| formula | space group | functional | result | measured |
|---|---|---|---|---|
| ZrCoCa₂O₆ | #14 | r2SCAN+U and PBEsol+U | electronic permittivity 7.63; ionic permittivity 17.5; refractive index 2.76; birefringence 0.076; reflectance below the gap 0.219; electronic polarisability 18.8 Å³ per formula unit | - |
| GeO | #44 | r2SCAN and r2SCAN+rVV10 | electronic permittivity 3.91; ionic permittivity 3.20; refractive index 1.98; birefringence 0.463; reflectance below the gap 0.108; electronic polarisability 4.66 Å³ per formula unit | GeO (amorphous): refractive index = 1.78 |
| La₂SiO₇C | #2 | r2SCAN | electronic permittivity 3.46; ionic permittivity 9.88; refractive index 1.86; birefringence 0.095; reflectance below the gap 0.090; electronic polarisability 15.2 Å³ per formula unit | - |
| Sr2ZnGe2OS6 | P-421m | r2SCAN | electronic permittivity 4.49; ionic permittivity 3.99; refractive index 2.12; birefringence 0.068; reflectance below the gap 0.129; electronic polarisability 35.5 Å³ per formula unit | - |
| Cs2Hg3I8·H2O | Cm | HSE06 | electronic permittivity 4.11; refractive index 2.03; birefringence 0.070; reflectance below the gap 0.115; electronic polarisability 71.0 Å³ per formula unit | - |
| MoCoSr₂O₆ | #12 | r2SCAN+U and HSE06 | electronic permittivity 4.85; ionic permittivity 18.8; refractive index 2.20; birefringence 0.019; reflectance below the gap 0.141; electronic polarisability 16.6 Å³ per formula unit | - |
| AlInMgS₄ | #82 | HSE06 | electronic permittivity 4.38; refractive index 2.09; birefringence 0.021; reflectance below the gap 0.125; electronic polarisability 21.3 Å³ per formula unit | - |
| LaOSe | #64 | r2SCAN | electronic permittivity 6.62; ionic permittivity 10.7; refractive index 2.57; birefringence 0.509; reflectance below the gap 0.194; electronic polarisability 9.81 Å³ per formula unit | - |
| ZrCuAgS₃ | #63 | HSE06 | electronic permittivity 8.93; refractive index 2.99; birefringence 0.459; reflectance below the gap 0.249; electronic polarisability 19.4 Å³ per formula unit | - |
| calciborite (CaB2O4) | Pccn | r2SCAN | electronic permittivity 2.76; ionic permittivity 4.41; refractive index 1.66; birefringence 0.084; reflectance below the gap 0.062; electronic polarisability 6.39 Å³ per formula unit | - |
| YSb₃O₉ | #63 | r2SCAN | electronic permittivity 3.89; ionic permittivity 10.3; refractive index 1.97; birefringence 0.045; reflectance below the gap 0.107; electronic polarisability 19.3 Å³ per formula unit | - |
| NiMgLa₂O₆ | #148 | HSE06 | electronic permittivity 5.34; refractive index 2.31; birefringence 0.022; reflectance below the gap 0.157; electronic polarisability 16.1 Å³ per formula unit | - |
| Ag₂GeSe₂S | #36 | r2SCAN and r2SCAN+rVV10 | electronic permittivity 8.58; ionic permittivity 3.24; refractive index 2.93; birefringence 0.156; reflectance below the gap 0.241; electronic polarisability 24.5 Å³ per formula unit | - |
| Zn4Se3S | P-43m | r2SCAN | electronic permittivity 6.15; ionic permittivity 3.11; refractive index 2.48; birefringence 0.000; reflectance below the gap 0.181; electronic polarisability 26.5 Å³ per formula unit | - |
| CuSiF₆ | #2 | r2SCAN and HSE06 | electronic permittivity 2.12; ionic permittivity 3.18; refractive index 1.45; birefringence 0.047; reflectance below the gap 0.034; electronic polarisability 5.65 Å³ per formula unit | - |
| GaSc₃O₆ | #148 | r2SCAN | electronic permittivity 4.18; ionic permittivity 9.75; refractive index 2.04; birefringence 0.015; reflectance below the gap 0.118; electronic polarisability 14.0 Å³ per formula unit | - |